DFT results

Formula	Case	Functional	Remark	Base-10 logarithm of the defect diffusivity in cm²/s at 100 °C in the +1 charge state	Base-10 logarithm of the defect diffusivity in cm²/s at 200 °C in the +1 charge state	Base-10 logarithm of the defect diffusivity in cm²/s at 300 °C in the +1 charge state	Base-10 logarithm of the defect diffusivity in cm²/s at 400 °C in the +1 charge state
interstitial H in amorphous InGaZnO4	168-atom sample no. 3	r2SCAN + transition-state theory	a learned potential made the glass; the activation energy is too high, to judge by measurements	-19.5	-15.7	-13.2	-11.5